Simulation summary

1. amorphous Al₂O₃ film on amorphous InGaZnO₄, O atom (bonded to 1 Ga at 1.90 Å, 1 Zn at 1.97 Å and 2 In at 2.15 to 2.25 Å; 3.2 Å from the defect's centre; 7.0 Å into the amorphous InGaZnO4 from the other interface) at an O vacancy with added 2 H (charge +2; 6.8 Å into the amorphous InGaZnO4 from the interface) in a stack: HSE06 (remark: one small model of the interface; includes a wider rearrangement of the stack; atoms move off their sites) O IAO charge (ground state) -0.95 e
2. SiO₂ on strained Si₀.₇₅Ge₀.₂₅(001) lattice-matched in plane to Si, O atom (bonded to 2 Si at 1.62 Å with an angle of 148°; 2.4 Å from the defect's centre; 5.5 Å into the amorphous SiO2 from the other interface) at an O vacancy (charge 0; 4.5 Å into the amorphous SiO2 from the interface) in a stack: HSE06 (remark: one small model of the interface; the alloy is an ordered stand-in) O IAO charge (ground state) -0.92 e
3. amorphous SiO₂ with an orthorhombic Hf₀.₅Zr₀.₅O₂(100) overlayer, O atom (bonded to 2 Si at 1.69 to 1.73 Å, 1 Zr at 2.47 Å and 1 Hf at 2.82 Å; 2.5 Å from the defect's centre; 0.3 Å into the amorphous SiO2 from the interface) at an O vacancy (charge +2; 0.4 Å into the orthorhombic Hf0.5Zr0.5O2 from the interface) in a stack: HSE06 (remark: one small model of the interface; the alloy is an ordered stand-in) O IAO charge (ground state) -0.90 e
4. SiO₂/Si(001), O atom (bonded to 2 Si at 1.59 to 1.66 Å with an angle of 152°; 3.5 Å from the defect's centre; 0.7 Å into the Si from the interface) at P on Si's site with added H (charge +2; 2.7 Å into the Si from the interface) in a stack: HSE06 (remark: one small model of the interface) O IAO charge (ground state) -0.88 e
5. (001) silicon with HfO₂ over an interlayer of SiO₂, O atom (bonded to 3 Hf at 1.97 to 2.08 Å; 3.0 Å from the defect's centre; 0.6 Å into the amorphous HfO2 from the SiO2/HfO2 interface nearest the channel's upper face) at an O vacancy (charge +2; 1.6 Å into the amorphous HfO2 from the SiO2/HfO2 interface nearest the channel's upper face) in a stack: HSE06 (remark: one small model of the interface; includes a wider rearrangement of the stack; atoms move off their sites; the defect has rebonded away from its first site) O IAO charge (ground state) -0.71 e
6. atomistic model 2 of the all-amorphous SiO₂-on-InGaZnO₄ stack, O atom (bonded to 1 Zn at 1.93 Å and 2 In at 2.06 Å; 2.7 Å from the defect's centre; 2.8 Å into the amorphous InGaZnO4 from the interface) at a Ga vacancy with added H (charge -2; 1.1 Å into the amorphous InGaZnO4 from the interface) in a stack: HSE06 (remark: one small model of the interface; includes a wider rearrangement of the stack; atoms move off their sites) O IAO charge (ground state) -0.98 e